DFT results

Calculations on surface decomposition of CH$_4$* to CH$_3$* + H* on the Al termination of θ-CuAl$_2$(001) with harmonic transition-state theory on optB88-vdW//rev-vdW-DF2 (remark: the same calculation in rev-vdW-DF2 missed its lab check on barriers) yield a lg(k$_{fwd}$/s⁻¹) at 200 °C of -3.8, a lg(k$_{fwd}$/s⁻¹) at 300 °C of -1.3, a lg(k$_{fwd}$/s⁻¹) at 400 °C of 0.4, a log10 of the site-normalized backward rate constant in s⁻¹ at unit coverages, 300 °C of 0.9 and a log₁₀ of the surface reaction probability per collision from the gas phase at 300 °C of -12.4.
Calculations on the reaction Al(acac)(CH3)* → Al(acac)* + CH3* on Ru(0001) (acac: acetylacetonate) with harmonic transition-state theory on r²SCAN+rVV10//rev-vdW-DF2 (remark: the same calculation in rev-vdW-DF2 missed its lab check on barriers) yield a lg(k$_{fwd}$/s⁻¹) at 200 °C of 3.2, a lg(k$_{fwd}$/s⁻¹) at 300 °C of 4.9, a lg(k$_{fwd}$/s⁻¹) at 400 °C of 6.0 and a log10 of the site-normalized backward rate constant in s⁻¹ at unit coverages, 300 °C of 6.7.
With harmonic transition-state theory on r²SCAN+rVV10//rev-vdW-DF2, we obtain for CH$_2$C_ad → CHC_ad + H_ad on TiSi$_2$(021) (C49 phase, Si termination, axes b > c > a) (remark: the same calculation in rev-vdW-DF2 missed its lab check on barriers) a lg(k$_{fwd}$/s⁻¹) at 200 °C of 4.9, a lg(k$_{fwd}$/s⁻¹) at 300 °C of 6.2, a lg(k$_{fwd}$/s⁻¹) at 400 °C of 7.2 and a log10 of the site-normalized backward rate constant in s⁻¹ at unit coverages, 300 °C of 5.8.
Calculations on the reaction CH2CC(O)CCHCHC* → CHCC(O)CCHCHC* + H* on Ir(111) with harmonic transition-state theory on r²SCAN+rVV10//rev-vdW-DF2 (remark: the same calculation in rev-vdW-DF2 missed its lab check on barriers) yield a lg(k$_{fwd}$/s⁻¹) at 200 °C of 10.1, a lg(k$_{fwd}$/s⁻¹) at 300 °C of 10.6, a lg(k$_{fwd}$/s⁻¹) at 400 °C of 11.0 and a log10 of the site-normalized backward rate constant in s⁻¹ at unit coverages, 300 °C of 7.1.